DFT results

When a surface In atom (bonded to 3 P, and to N of the adsorbate; 0.4 Å below the adsorbate-free surface's top heavy atom; one of 2 alike) beside intact adsorbed Hf(NMe2)4 on bare InP(110) (coverage 0.68 per nm²) is calculated with r²SCAN+rVV10, the In-P bond length (min) is 2.51 Å, the length of the longest indium–phosphorus bond is 2.56 Å and the In–N bond length to the adsorbate is 2.29 Å.